Simulation summary

We ran transition-state theory on HSE06-D3(BJ)//r2SCAN+rVV10 (no better than guessing on published processes) on the initial uptake of PH3 with no inhibitor on bare Si(100), with buckled dimers (p(2×2)) versus amorphous Si3N4 with 4.3 NH2 and 4.3 NH per nm² (precursor at 10 Pa) (remark: r2SCAN+rVV10 missed its lab check on sticking probabilities; first steps on ideal surfaces, not a film's selectivity; one patch of a glass that a learned potential made; the limits are for a further step that takes 1 s or no time; the slab has a lower form; this approach missed its lab check on selectivity; uptake on Si3N4 may be too low; uptake on bare Si may be too low) and found that its lower limit of log10 of the uptake rate on bare Si over that on Si3N4 (400 °C) is 8.7, its lower limit of log10 of the uptake rate on bare Si over that on Si3N4 (500 °C) is 6.5, its lower limit of log10 of the uptake rate on bare Si over that on Si3N4 (600 °C) is 4.4, its upper limit of log10 of the uptake rate on bare Si over that on Si3N4 (400 °C) is 16.0, its upper limit of log10 of the uptake rate on bare Si over that on Si3N4 (500 °C) is 16.1 and its upper limit of log10 of the uptake rate on bare Si over that on Si3N4 (600 °C) is 15.4.